{"formula": "SiH3(NEt2) adsorbed on Si(111), with one H on each top Si atom", "case": "coverage 0.87 per nm², intact", "xc": "r²SCAN+rVV10", "closest-contact distance between adsorbate Si and surface H atoms not bonded to each other [Å]": 2.97}